Relaxed structures from a DFT study of Si on P's site at the Ga core of the perfect 60° dislocation in GaP (F-43m)

They can include metastable forms and reference structures, such as a clean host or a free molecule. Learned potentials proposed many of the starting structures, and made any amorphous part.

The defect in the dipole's cell (Ga288P287Si, charge -1), relaxed in r2SCAN:
576
Lattice="18.2202 -18.9769 -0.8794 21.7806 18.9769 0.4988 0 0 15.4207" pbc="T T T"
P 23.853 -0.417 -0.225
P 22.116 -3.567 0.002
Ga 17.617 -2.768 -0.013
Ga 24.334 -2.763 0.006
P 20.064 -6.724 0.146
Ga 22.282 -5.936 0.126
P 15.468 -3.606 0.069
P 19.853 -16.213 0.193
Ga 15.503 -15.418 0.249
Ga 22.139 -15.416 0.192
P 22.297 -13.043 0.219
Ga 17.866 -12.251 0.246
Ga 24.57 -12.282 0.236
P 17.905 -9.889 0.247
P 24.619 -9.885 0.214
Ga 20.12 -9.09 0.205
P 26.875 -6.655 0.189
Ga 15.634 -5.953 0.203
P 29.14 -3.295 0.155
P 15.651 -13.058 0.304
Ga 26.874 -9.077 0.254
Ga 29.132 -5.759 0.259
P 10.66 -0.659 0.261
Ga 13.525 -9.119 0.36
P 13.468 -6.791 0.361
Ga 11.185 -2.927 0.385
P 11.328 -9.895 0.483
Ga 31.605 -2.663 0.48
Ga 9.105 -6.13 0.589
P 38.893 -0.422 0.638
P 6.883 -6.783 0.694
P 9.096 -3.843 0.707
P 32.254 -0.309 0.696
Ga 34.557 0.423 0.677
Ga 4.98 -2.75 0.844
P 35.064 2.762 0.806
Ga 33.12 6.769 0.925
P 5.517 -0.431 1.037
Ga 7.863 0.297 1.044
Ga 1.168 0.417 1.011
Ga 30.907 3.813 0.967
P 30.895 6.109 1.024
P 8.487 2.628 1.108
P 28.752 2.997 1.121
Ga 28.667 9.881 1.125
Ga 10.911 3.318 1.232
P 10.88 5.771 1.213
Ga 26.499 6.804 1.199
P 13.133 9.081 1.235
P 26.462 9.129 1.218
P 24.338 5.948 1.309
Ga 13.126 6.66 1.283
P 19.873 9.078 1.333
Ga 15.393 9.874 1.296
Ga 22.088 9.885 1.308
P 15.449 12.249 1.312
P 22.145 12.246 1.337
Ga 24.359 13.065 1.298
P 15.624 2.727 1.413
Ga 17.839 3.542 1.44
Ga 24.466 3.597 1.367
P 17.696 5.911 1.361
Ga 19.912 6.713 1.357
Ga 17.712 13.043 1.354
P 17.935 15.41 1.419
P 24.534 15.42 1.376
Ga 20.204 16.206 1.413
P 13.864 -0.512 1.499
P 22.317 2.749 1.454
Ga 16.013 0.37 1.595
P 20.528 -0.424 1.679
P 27.166 -0.344 1.704
Ga 22.698 0.402 1.663
P 18.755 -3.573 1.936
Ga 20.943 -2.772 1.9
P 25.565 -3.515 1.975
Ga 14.346 -2.81 1.978
Ga 27.828 -2.671 2.034
Ga 29.086 0.859 1.97
Ga 18.786 -15.408 2.128
Ga 21.192 -12.248 2.147
P 21.241 -9.876 2.134
Ga 23.481 -9.093 2.132
P 16.744 -6.742 2.131
P 23.444 -6.711 2.069
Ga 18.934 -5.934 2.065
Ga 25.682 -5.9 2.093
P 16.544 -16.23 2.163
P 18.952 -13.043 2.167
Ga 14.598 -12.24 2.246
P 27.99 -9.929 2.199
Ga 16.808 -9.094 2.179
P 30.261 -6.639 2.21
P 14.613 -9.9 2.274
Ga 12.371 -6.03 2.305
P 12.256 -3.712 2.291
Ga 10.227 -9.157 2.433
Ga 32.554 -5.875 2.357
Si 32.702 -3.5 2.404
P 10.201 -6.853 2.49
Ga 35.023 -2.747 2.462
Ga 5.842 -5.968 2.645
P 35.59 -0.414 2.587
Ga 37.854 0.405 2.574
P 5.931 -3.631 2.746
Ga 8.142 -2.971 2.675
Ga 31.383 0.683 2.675
Ga 34.102 3.643 2.754
P 34.175 5.973 2.832
P 2.204 -0.401 2.933
P 31.9 2.964 2.863
P 8.758 -0.704 2.996
Ga 4.494 0.408 2.962
P 5.008 2.747 2.997
Ga 7.36 3.47 3.03
Ga 29.803 6.838 2.974
P 29.773 9.146 3.03
Ga 27.655 3.756 3.068
P 7.462 5.866 3.05
P 27.61 6.069 3.109
Ga 9.746 6.621 3.12
Ga 11.998 9.923 3.14
P 12.173 2.61 3.198
P 14.304 5.886 3.233
Ga 23.229 6.737 3.24
P 16.518 9.075 3.241
P 23.185 9.091 3.228
Ga 25.377 9.911 3.16
P 25.412 12.251 3.209
Ga 12.621 0.241 3.318
P 25.574 2.801 3.3
Ga 14.409 3.497 3.3
P 21.039 5.92 3.289
Ga 16.543 6.697 3.275
Ga 18.755 9.872 3.26
P 18.82 12.24 3.277
Ga 21.059 13.044 3.274
P 21.261 15.406 3.338
Ga 23.504 16.236 3.319
P 19.003 2.746 3.392
Ga 21.19 3.559 3.367
P 17.194 -0.427 3.569
P 23.853 -0.416 3.631
Ga 19.369 0.393 3.568
Ga 25.988 0.474 3.584
Ga 17.617 -2.768 3.842
P 15.468 -3.606 3.924
P 22.115 -3.567 3.857
Ga 24.332 -2.763 3.859
P 19.853 -16.213 4.048
Ga 22.14 -15.416 4.047
P 20.064 -6.724 4.001
P 26.876 -6.655 4.044
Ga 22.282 -5.936 3.981
P 29.141 -3.295 4.04
Ga 15.503 -15.418 4.102
P 22.297 -13.043 4.074
Ga 17.866 -12.251 4.101
Ga 24.57 -12.282 4.091
P 17.905 -9.889 4.102
P 24.619 -9.885 4.07
Ga 20.12 -9.09 4.06
Ga 26.874 -9.076 4.107
Ga 15.634 -5.953 4.058
Ga 29.132 -5.754 4.098
P 10.66 -0.659 4.115
P 15.651 -13.058 4.16
Ga 13.525 -9.119 4.215
P 13.468 -6.791 4.216
Ga 11.185 -2.927 4.24
P 11.328 -9.895 4.338
Ga 31.64 -2.631 4.322
Ga 9.105 -6.13 4.443
P 6.883 -6.783 4.549
P 38.895 -0.422 4.491
Ga 34.558 0.423 4.519
P 9.096 -3.842 4.562
P 32.246 -0.294 4.587
Ga 4.98 -2.75 4.698
P 35.063 2.761 4.664
Ga 30.907 3.811 4.82
Ga 33.12 6.769 4.78
P 5.517 -0.431 4.892
Ga 7.863 0.297 4.899
Ga 1.169 0.417 4.867
P 30.895 6.108 4.878
P 8.487 2.628 4.963
P 28.751 2.999 4.976
Ga 28.666 9.881 4.979
Ga 10.911 3.318 5.088
P 10.88 5.771 5.068
Ga 13.125 6.661 5.139
Ga 26.499 6.805 5.053
P 13.133 9.081 5.087
P 26.462 9.13 5.072
Ga 24.466 3.597 5.221
P 17.696 5.911 5.216
P 24.338 5.948 5.163
Ga 19.912 6.713 5.213
P 19.873 9.078 5.187
Ga 15.395 9.87 5.17
Ga 22.088 9.885 5.163
P 15.453 12.244 5.167
P 22.145 12.246 5.191
Ga 17.713 13.043 5.207
Ga 24.359 13.065 5.153
P 24.534 15.421 5.231
P 15.624 2.727 5.268
P 22.316 2.75 5.309
Ga 17.839 3.542 5.295
P 17.93 15.412 5.259
Ga 20.201 16.207 5.281
P 13.864 -0.511 5.354
P 20.528 -0.424 5.534
Ga 16.013 0.37 5.45
Ga 22.698 0.402 5.518
P 27.161 -0.342 5.559
P 18.755 -3.573 5.791
P 25.554 -3.517 5.836
Ga 14.346 -2.81 5.832
Ga 20.942 -2.772 5.756
Ga 29.077 0.863 5.83
P 23.443 -6.712 5.925
Ga 18.934 -5.933 5.921
Ga 25.682 -5.901 5.947
Ga 27.808 -2.671 5.881
P 16.541 -16.233 6.017
Ga 18.785 -15.41 5.983
P 18.951 -13.044 6.022
Ga 21.192 -12.249 6.002
P 21.24 -9.877 5.99
Ga 16.808 -9.094 6.034
Ga 23.481 -9.093 5.987
P 16.744 -6.742 5.987
Ga 14.598 -12.239 6.101
P 14.613 -9.899 6.129
P 27.998 -9.917 6.053
P 30.268 -6.612 6.061
P 12.256 -3.711 6.145
Ga 12.371 -6.03 6.16
Ga 32.564 -5.877 6.197
Ga 10.227 -9.157 6.288
P 10.201 -6.852 6.344
P 32.714 -3.488 6.276
Ga 35.065 -2.76 6.312
P 35.576 -0.418 6.437
Ga 37.859 0.398 6.426
Ga 5.842 -5.967 6.5
Ga 8.142 -2.971 6.53
Ga 31.373 0.712 6.541
P 5.931 -3.63 6.601
Ga 34.103 3.646 6.609
P 31.897 2.983 6.727
P 34.175 5.975 6.688
P 2.207 -0.4 6.789
Ga 4.496 0.41 6.818
Ga 29.803 6.838 6.828
P 8.759 -0.704 6.851
P 5.011 2.749 6.852
Ga 7.363 3.473 6.885
Ga 27.653 3.76 6.922
P 7.466 5.871 6.905
P 29.772 9.146 6.885
P 27.609 6.071 6.964
Ga 9.751 6.628 6.974
Ga 12.011 9.931 6.992
Ga 25.378 9.911 7.015
P 12.173 2.61 7.054
P 14.304 5.885 7.089
P 21.039 5.92 7.144
Ga 16.546 6.69 7.135
Ga 23.23 6.737 7.095
P 16.524 9.066 7.103
P 23.185 9.091 7.082
Ga 18.759 9.869 7.116
P 18.824 12.239 7.13
P 25.413 12.251 7.064
Ga 21.063 13.042 7.13
Ga 12.621 0.241 7.173
P 19.003 2.747 7.247
P 25.573 2.802 7.155
Ga 14.409 3.496 7.156
Ga 21.19 3.559 7.222
P 21.269 15.404 7.196
Ga 23.511 16.236 7.176
P 17.194 -0.427 7.424
Ga 19.369 0.393 7.423
Ga 25.984 0.476 7.44
P 23.851 -0.416 7.487
P 22.113 -3.567 7.715
Ga 17.616 -2.768 7.697
Ga 24.328 -2.761 7.719
Ga 22.282 -5.936 7.836
P 15.467 -3.606 7.779
P 19.854 -16.212 7.903
Ga 22.141 -15.415 7.902
P 22.299 -13.041 7.929
Ga 24.572 -12.28 7.946
P 24.622 -9.883 7.924
Ga 20.12 -9.091 7.915
P 20.064 -6.724 7.857
P 26.88 -6.651 7.899
Ga 15.634 -5.953 7.914
P 29.163 -3.295 7.882
Ga 15.504 -15.42 7.957
P 15.65 -13.059 8.015
Ga 17.865 -12.251 7.957
P 17.904 -9.889 7.957
Ga 26.877 -9.074 7.962
Ga 29.137 -5.757 7.959
P 10.66 -0.659 7.97
Ga 13.525 -9.118 8.071
P 13.468 -6.79 8.072
Ga 11.185 -2.927 8.095
P 11.328 -9.893 8.194
Ga 31.635 -2.637 8.186
Ga 9.106 -6.13 8.298
P 38.893 -0.421 8.347
P 6.883 -6.782 8.403
P 9.097 -3.842 8.417
P 32.254 -0.308 8.421
Ga 34.566 0.421 8.376
P 35.063 2.76 8.517
Ga 4.982 -2.75 8.554
Ga 33.12 6.771 8.636
P 5.519 -0.431 8.748
Ga 1.171 0.418 8.722
Ga 30.903 3.822 8.682
P 30.893 6.117 8.737
Ga 7.865 0.298 8.754
P 8.489 2.63 8.818
P 28.748 3.008 8.832
Ga 28.666 9.882 8.833
Ga 10.912 3.319 8.943
P 10.882 5.774 8.923
Ga 26.498 6.806 8.908
P 13.134 9.085 8.943
P 26.462 9.13 8.927
P 24.338 5.948 9.018
Ga 13.127 6.661 8.993
P 19.876 9.077 9.043
Ga 15.391 9.878 9.015
Ga 22.091 9.884 9.019
P 22.147 12.245 9.047
P 15.451 12.269 9.018
Ga 24.362 13.064 9.008
P 15.624 2.726 9.123
Ga 24.465 3.598 9.077
P 17.698 5.908 9.074
Ga 19.914 6.711 9.068
Ga 17.723 13.035 9.062
P 17.921 15.405 9.122
P 24.537 15.42 9.088
Ga 20.205 16.21 9.13
P 13.864 -0.511 9.209
P 22.316 2.75 9.164
Ga 17.84 3.539 9.153
Ga 16.013 0.369 9.306
P 20.527 -0.424 9.389
P 27.164 -0.341 9.413
Ga 22.697 0.403 9.374
P 18.753 -3.574 9.646
Ga 20.939 -2.772 9.611
P 25.57 -3.513 9.686
Ga 14.346 -2.81 9.688
Ga 27.832 -2.663 9.741
Ga 29.077 0.869 9.672
Ga 18.786 -15.409 9.839
P 21.242 -9.876 9.845
Ga 23.483 -9.092 9.842
P 16.743 -6.742 9.842
P 23.446 -6.709 9.779
Ga 18.933 -5.934 9.776
Ga 25.685 -5.898 9.803
P 16.541 -16.233 9.873
P 18.952 -13.044 9.877
Ga 21.193 -12.248 9.857
P 27.998 -9.917 9.909
Ga 16.808 -9.095 9.89
P 30.267 -6.615 9.921
Ga 14.598 -12.241 9.956
P 14.612 -9.9 9.984
Ga 12.371 -6.029 10.016
P 12.255 -3.711 10.001
Ga 10.226 -9.156 10.143
Ga 32.561 -5.885 10.063
P 32.718 -3.497 10.116
P 10.201 -6.851 10.2
Ga 35.067 -2.756 10.177
P 35.575 -0.417 10.296
Ga 37.861 0.399 10.284
Ga 5.844 -5.968 10.355
Ga 8.145 -2.97 10.385
Ga 31.369 0.693 10.387
P 5.934 -3.631 10.456
Ga 34.101 3.643 10.464
P 34.174 5.973 10.542
P 2.206 -0.401 10.644
P 31.898 2.969 10.575
P 8.761 -0.704 10.706
Ga 4.497 0.41 10.673
P 5.011 2.749 10.707
Ga 7.363 3.473 10.741
Ga 29.8 6.845 10.685
P 29.771 9.151 10.741
Ga 27.65 3.762 10.781
P 7.466 5.871 10.761
P 27.608 6.073 10.82
Ga 9.752 6.627 10.83
P 12.173 2.611 10.909
P 14.305 5.887 10.944
P 23.187 9.09 10.938
Ga 12.011 9.927 10.851
Ga 25.379 9.91 10.871
P 25.414 12.25 10.919
Ga 12.621 0.241 11.028
P 25.572 2.802 11.01
Ga 14.41 3.496 11.011
P 21.04 5.919 11
Ga 16.544 6.696 10.986
Ga 23.231 6.736 10.951
P 16.52 9.077 10.951
Ga 18.76 9.868 10.97
P 18.825 12.238 10.988
Ga 21.064 13.041 10.984
P 21.262 15.404 11.049
Ga 23.508 16.236 11.029
P 19.005 2.744 11.103
Ga 21.191 3.558 11.078
P 17.194 -0.427 11.28
P 23.853 -0.416 11.34
Ga 19.369 0.391 11.279
Ga 25.987 0.476 11.298
P 15.467 -3.606 11.635
P 22.115 -3.567 11.566
Ga 17.616 -2.768 11.553
Ga 24.331 -2.762 11.569
P 20.064 -6.724 11.711
Ga 22.282 -5.936 11.691
P 29.161 -3.295 11.741
P 19.853 -16.212 11.758
Ga 15.504 -15.42 11.814
Ga 22.141 -15.415 11.757
P 22.299 -13.041 11.784
Ga 17.865 -12.251 11.812
Ga 24.572 -12.28 11.802
P 17.904 -9.889 11.812
P 24.621 -9.883 11.78
Ga 20.12 -9.091 11.77
Ga 26.877 -9.074 11.819
P 26.879 -6.651 11.755
Ga 15.634 -5.953 11.769
Ga 29.136 -5.757 11.822
P 10.661 -0.658 11.827
P 15.65 -13.059 11.87
Ga 13.525 -9.119 11.926
P 13.468 -6.791 11.927
P 11.328 -9.894 12.048
Ga 11.185 -2.927 11.951
Ga 31.634 -2.638 12.034
Ga 9.106 -6.13 12.154
P 38.893 -0.421 12.204
Ga 34.561 0.422 12.238
P 6.883 -6.782 12.26
P 9.096 -3.842 12.273
P 32.248 -0.307 12.275
Ga 4.984 -2.75 12.408
P 35.062 2.76 12.372
Ga 30.902 3.82 12.529
Ga 33.119 6.771 12.49
P 5.519 -0.431 12.602
Ga 7.866 0.298 12.609
Ga 1.171 0.418 12.577
P 30.893 6.115 12.587
P 8.489 2.629 12.674
P 28.748 3.003 12.685
Ga 28.666 9.882 12.691
Ga 10.912 3.319 12.798
P 10.882 5.774 12.778
Ga 13.127 6.66 12.849
Ga 26.499 6.806 12.765
P 13.134 9.084 12.8
P 26.462 9.13 12.784
Ga 24.466 3.597 12.934
P 17.698 5.909 12.924
P 24.338 5.947 12.875
Ga 19.913 6.711 12.923
P 19.876 9.077 12.897
Ga 15.391 9.877 12.871
Ga 22.091 9.884 12.873
P 22.147 12.244 12.902
P 15.451 12.268 12.878
Ga 17.722 13.035 12.92
Ga 24.362 13.064 12.863
P 24.539 15.42 12.939
P 15.624 2.726 12.978
P 22.317 2.749 13.02
Ga 17.84 3.54 13.005
P 17.919 15.404 12.982
Ga 20.203 16.21 12.987
P 13.864 -0.512 13.064
P 20.529 -0.424 13.245
Ga 16.013 0.369 13.161
Ga 22.699 0.402 13.229
P 27.164 -0.342 13.268
P 18.756 -3.573 13.501
P 25.56 -3.516 13.536
Ga 14.346 -2.81 13.543
Ga 20.943 -2.772 13.466
Ga 29.079 0.867 13.537
P 23.444 -6.711 13.634
Ga 18.934 -5.933 13.631
Ga 27.816 -2.668 13.601
P 16.54 -16.234 13.728
Ga 18.784 -15.41 13.694
P 18.951 -13.044 13.732
Ga 21.192 -12.249 13.712
P 21.241 -9.877 13.7
Ga 16.808 -9.094 13.745
Ga 23.481 -9.093 13.697
P 16.744 -6.742 13.697
Ga 25.682 -5.901 13.659
Ga 14.599 -12.239 13.811
P 14.613 -9.899 13.839
P 27.998 -9.918 13.765
P 30.268 -6.615 13.779
Ga 12.371 -6.03 13.871
Ga 32.563 -5.878 13.928
P 12.256 -3.711 13.857
Ga 10.227 -9.157 13.998
P 32.707 -3.49 13.958
Ga 35.061 -2.76 14.044
P 10.201 -6.853 14.055
Ga 37.857 0.397 14.142
Ga 5.842 -5.968 14.211
Ga 8.142 -2.971 14.241
P 35.573 -0.418 14.154
Ga 31.373 0.707 14.249
P 5.931 -3.631 14.312
Ga 34.103 3.646 14.32
P 31.898 2.981 14.423
P 34.176 5.976 14.397
P 2.207 -0.401 14.499
Ga 4.496 0.409 14.528
Ga 29.803 6.838 14.541
P 8.759 -0.705 14.562
P 5.01 2.748 14.562
Ga 7.362 3.472 14.596
Ga 27.655 3.758 14.637
P 7.465 5.87 14.616
P 29.773 9.146 14.596
P 27.609 6.07 14.676
Ga 9.751 6.627 14.686
Ga 12.011 9.928 14.709
Ga 25.378 9.911 14.727
P 12.173 2.61 14.764
P 14.304 5.884 14.799
Ga 16.545 6.691 14.838
Ga 23.23 6.737 14.806
P 16.523 9.068 14.802
P 23.185 9.09 14.794
Ga 18.759 9.869 14.824
P 18.823 12.238 14.845
P 25.413 12.251 14.775
Ga 21.063 13.041 14.839
Ga 12.621 0.24 14.883
P 25.574 2.801 14.867
Ga 14.409 3.495 14.866
Ga 21.19 3.559 14.933
P 21.039 5.92 14.855
P 21.271 15.403 14.9
Ga 23.512 16.236 14.881
P 19.003 2.746 14.957
P 17.194 -0.427 15.135
Ga 19.369 0.392 15.134
Ga 25.988 0.474 15.154
